First-principles data

Q: What does r2SCAN with spin–orbit coupling give for holes in ordered Hg0.5Zn0.5S (space group #31) (remark: The undoped crystal's own electrons and holes change the coefficient by 10 μV/K or more up to 10¹⁸ per cm³ at 900 K, and the second set's often at heavier doping and lower temperature too. Those values hang on the gap, and on giving electrons and holes the same relaxation time. r2SCAN usually makes a gap too narrow. HSE06 gives these bands a gap of 1.48 eV)?
A: The thermopower at 900 K for a doping level of 1e+18 cm⁻³ is 503 μV K⁻¹, the thermopower at 900 K for a doping level of 1e+19 cm⁻³ is 482 μV K⁻¹, the thermopower at 900 K for a doping level of 1e+20 cm⁻³ is 290 μV K⁻¹ and the thermopower at 900 K for a doping level of 1e+21 cm⁻³ is 129 μV K⁻¹.

Q: What does r2SCAN+U and HSE06 give for Ca3ZnMnO6 (space group R-3c)?
A: The εs is 15.

Q: What does r2SCAN+rVV10 give for InAsSe (space group #62) (calculated at 600 K)?
A: The κ-weighted median phonon group velocity for transport along the least conductive direction is 1.1 km/s and the median lifetime of phonons carrying heat along the worst-conducting direction is 17 ps.

Task: estimate the DFT (r2SCAN) result for K2PdO2 (space group Immm).
Answer: ε∞ 4.03, lattice contribution to the static dielectric constant 4.63, refractive index n 2.01, birefringence 0.493, reflectance R (hν < Eg) 0.112 and electronic polarizability 9.65 Å³ per formula unit

Q: What does hybrid DFT (HSE06) give for the Ta 4f7/2 core level of LiTa3O8 (space group C2/c)?
A: The core-level-to-VBM binding energy difference is 22.59 eV.

Task: estimate the DFT (r2SCAN) result for FeB-type HfSi (space group Pnma).
Answer: thermal pressure coefficient along the a axis at 300 K 3.5 MPa/K, thermal pressure slope ∂Pth/∂T along b at 300 K 3.5 MPa/K and temperature derivative of thermal pressure in the c direction at 300 K 3.4 MPa/K

Task: estimate the r2SCAN+rVV10 result for NiPS4 (space group #2) (remark: without LO-TO splitting).
Answer: ω_max(Γ) 611 cm⁻¹

Q: What does DFT (r2SCAN) give for the vanadium carbide V2C (space group #164) (calculated at 300 K)?
A: The 3rd-order/2nd-order force ratio in percent for thermal displacements with classical statistics is 12, the percent 4-phonon contribution to τ⁻¹ of heat-carrying phonons is 5 and the wave-like tunneling share of κL in percent is 0.00.

Task: estimate the r2SCAN with spin–orbit coupling result for Ba3SiO (space group Imma) (remark: The undoped crystal's own electrons and holes change the coefficient by 10 μV/K or more up to 10¹⁸ per cm³ at 300 K, up to 10¹⁹ at 600 K and up to 10²⁰ at 900 K, and the second set's often at heavier doping and lower temperature too. Those values hang on the gap, and on giving electrons and holes the same relaxation time. r2SCAN usually makes a gap too narrow. HSE06 gives these bands a gap of 0.34 eV).
Answer: Seebeck coefficient S (undoped, DOS scattering, 300 K) -1 μV K⁻¹, Seebeck coefficient S (undoped, DOS scattering, 600 K) 12 μV K⁻¹ and Seebeck coefficient S (undoped, DOS scattering, 900 K) -14 μV K⁻¹

Q: What does r2SCAN+rVV10 give for the potassium lithium titanium selenide KLiTiSe3 (space group #15)?
A: The highest lattice vibrational frequency is 398 cm⁻¹, the frequency of the uppermost LO branch as q → 0 is 398 cm⁻¹, the ⟨ωph⟩ is 162 cm⁻¹, the Debye characteristic temperature from the first moment of the phonon spectrum is 310 K, the largest gap in the phonon spectrum is 6 cm⁻¹ and the ZPE is 30.1 meV atom⁻¹.

Task: estimate the DFT (r2SCAN) result for CdAl4As4S (space group #160) (calculated at 300 K).
Answer: median velocity of phonons carrying heat along the best-conducting direction 1.9 km/s and median lifetime of heat-carrying phonons along the direction of highest thermal conductivity 32 ps

Q: What does r2SCAN with spin–orbit coupling give for holes in rhombohedral BaBiO3 (space group R-3) (remark: The undoped crystal's own electrons and holes change the coefficient by 10 μV/K or more up to 10¹⁸ per cm³ at 300 K, up to 10²⁰ at 600 K and up to 10²⁰ at 900 K, and the second set's often at heavier doping and lower temperature too. Those values, of which some even have their sign reversed, hang on the gap, and on giving electrons and holes the same relaxation time. r2SCAN usually makes a gap too narrow. HSE06 gives these bands a gap of 0.67 eV)?
A: The maximum power factor divided by relaxation time at 300 K is 39 ×10¹⁰ W/(m K² s), the maximum power factor divided by relaxation time at 600 K is 63 ×10¹⁰ W/(m K² s) and the maximum power factor divided by relaxation time at 900 K is 79 ×10¹⁰ W/(m K² s).